Compound, Symmetry, Case, Functional, Remark, Result
Na2Li2PbSb2, -, "(10-11) film, about 8 Å thick (on the ordered crystal's own axes)", r2SCAN, -, E_vac − E_VBM 3.9 eV
Ti2Mo2SSe7, P3m1, -, r2SCAN+D3(BJ), -, lattice parameter along the a axis 3.366 angstrom; unit-cell parameter c 25.49 angstrom
TiRu2NiAl2, P4mm, -, rev-vdW-DF2, -, DOS within ~0.4 eV of E_F 0.437 states/eV per atom
In6AlP6Sb, R3m, "neutral P vacancy (V_{P}) (site 1 of 6), 42 atoms per supercell, pure elements as reference", PBEsol, doubtful: it relaxed to a cell whose proportions differ from the given one's by over 8%, E_form 2.2 eV
SnGe3Se4S4, P1, -, rev-vdW-DF2, -, formation energy per atom -0.3 eV/atom
NaAlI4, I-4, "(100) surface plane, 10.7 Å slab", LDA, doubtful: it includes the strain energy of another functional's geometry, surface energy γ 0.0 J/m^2
Ba3Rh, Cmcm, "(110) surface plane, 12.2 Å slab", AM05, -, DOS within ~0.2 eV of E_F 0.798 states/eV per atom
W6Ag, C2/m, "(110) surface plane, 8.1 Å slab", PBEsol, -, surface energy γ 3.5 J/m^2
CsKCdSn, Amm2, "neutral Cs vacancy (V_{Cs}), periodic cell with 32 atoms", HSE12, doubtful, total magnetization of the cell 1 μ_B
Ni3Pt4In, Pmmm, -, r2SCAN, -, lattice parameter along the a axis 3.695 angstrom; lattice parameter b 3.931 angstrom; unit-cell parameter c 7.814 angstrom; density ρ 15.67 g cm⁻³; mean NN distance 2.633 angstrom; average distance from Ni to its 12 nearest neighbors 2.703 angstrom
TiPtAu, -, "(001) film, about 8 Å thick (on the ordered crystal's own axes), with Ag for the outermost Au", LDA, -, DOS within ~0.2 eV of E_F 1.020 states/eV per atom
Mg2CdTe3, Cc, "I atom occupying a Te lattice site (I_{Te}) (site 1 of 3), 1 out of 18", r2SCAN, -, lattice parameter along the a axis 7.968 angstrom; lattice parameter b 13.84 angstrom; unit-cell parameter c 8.030 angstrom; mean dopant–neighbour distance over the 4 closest atoms 3.051 angstrom; atomic volume change ΔΩ/Ω_0 1.554 %
Ta3NbMn2, P4/mmm, -, PBEsol, -, calculated VBM–CBM gap 0.0 eV
HfTa2NbC4, Pmm2, "Zr atom occupying a Ta lattice site (Zr_{Ta}) (site 2 of 2), 1 out of 8", r2SCAN, -, substitution energy E_sub -0.8 eV
SrZrPdTe3, P21/m, -, PET-OMAD-S+D3(BJ) (machine-learned potential), without LO-TO splitting, highest Γ-point phonon frequency 234 1/cm
Ba4Hf2ZrTiS12, I4mm, -, TM, doubtful: the cell and its end members may not have kept one structure, ΔE_mix vs. P4mm Ba2HfTiS6 and P4mm Ba2HfZrS6 3.870 meV atom⁻¹
D019 Fe3Ga, P6_3/mmc, "(10-10) surface plane, 4.4 Å slab", PBEsol, -, net magnetic moment μ 1.7 μB/atom
Ba2Pt6GeAs, R-3m, -, PET-MAD-S 1.6 (machine-learned potential), -, formation energy per atom -0.8 eV/atom
InGa5P4As2, C222, "Se substituting for As, 1 in 4", r2SCAN, -, lattice parameter along the a axis 5.640 angstrom; lattice parameter b 16.80 angstrom; unit-cell parameter c 5.628 angstrom; mean dopant–neighbour distance over the 4 closest atoms 2.553 angstrom; atomic volume change ΔΩ/Ω_0 1.331 %
Sr2Pt3PdSi4, P-4m2, "neutral Sr-on-Pt antisite defect (Sr_{Pt}) (4-fold site), 30 atoms per supercell, pure elements as reference", SOGGA, doubtful: it includes the strain energy of another functional's geometry, E_form 2.8 eV
Nb3Ru5B2, P4/mbm, -, BEEF-vdW, -, DOS within ~0.4 eV of E_F 0.329 states/eV per atom
AuAg4In, C2/m, "(100) surface plane, 13.0 Å slab", HSE06, -, work function 4.1 eV
SrCaSe3S, Aem2, -, PBEsol, -, mean atomic volume 24 Å^3/atom
SrAuP, P6_3/mmc, "Cd atom occupying an Au lattice site (Cd_{Au}), 1 out of 8", HSE06, -, calculated ε(lowest unoccupied) − ε(highest occupied) 0.000 eV
As2OS2, C2/m, -, SOGGA, -, calculated VBM–CBM gap 1.3 eV
Sc6Se2S3, C2/m, -, PBEsol, -, formation energy per atom -1.7 eV/atom
Ti2VO4, Fdd2, "(100) surface plane, 7.1 Å slab", PBEsol, -, net magnetic moment μ 0.3 μB/atom
Ta3W3C2N4, P3m1, "Cl atom occupying a N lattice site (Cl_{N}) (site 3 of 4), 1 out of 16", TM, doubtful: it includes the strain energy of another functional's geometry, substitution energy E_sub 6.0 eV
YNiF5, C2/c, "(110) surface plane, 10.1 Å slab", HSE06, not the ground state, E_vac − E_VBM 9.5 eV
Sc6ZnAl5, Cmmm, -, MACE-MPA-0 (machine-learned potential), -, formation energy per atom -0.4 eV/atom
TiRhAs, P31m, "neutral As vacancy (V_{As}) (next to 6 Rh and 3 Ti), periodic cell with 27 atoms", r2SCAN-L, -, DOS within ~0.4 eV of E_F 0.776 states/eV per atom
AgInSTe, Cc, "(010) surface plane, 8.6 Å slab", r2SCAN, -, surface energy γ 0.3 J/m^2